Simulation summary

We ran RPBE on ordered Os-for-Cu substitution (1 per 16 Cu sites) in Cu (copper) (Fm-3m, #225) (Cu15Os, neutral, Im-3m symmetry) and found that its average lattice parameter a referred to the host unit cell is 3.689 Å. When ordered Al-for-Ge substitution (1 per 16 Ge sites) in Ge (germanium) (Fd-3m, #227) (cell formula Ge15Al, SG F-43m, charge 0) is calculated with PBEsol, the average lattice parameter a referred to the host unit cell is 5.686 Å. When an ordered alloy with Al on 1 of 8 Ti sites in TiN (Fm-3m) (neutral Ti7AlN8 cell of symmetry Fm-3m) is calculated with r²SCAN, the average lattice parameter a referred to the host unit cell is 4.212 Å. We ran PBEsol on an ordered alloy with C on 1 of 8 In sites in InP (F-43m) (neutral In7CP8 cell of symmetry R3m) (remark: may be of another magnetic state) and found that its average lattice parameter a referred to the host unit cell is 5.755 Å, its mean interaxial angle α in the host-cell setting is 88.56 degrees, its mean host-cell angle β is 88.56 degrees and its mean cell angle γ of the host's cell is 88.56 degrees. When ordered Pb-for-Ru substitution (1 per 16 Ru sites) in Ru (ruthenium) (P63/mmc, #194) (cell formula Ru15Pb, SG P-6m2, charge 0) is calculated with RPBE, the average lattice parameter a referred to the host unit cell is 2.768 Å and the average c-axis length normalized to the host unit cell is 4.386 Å.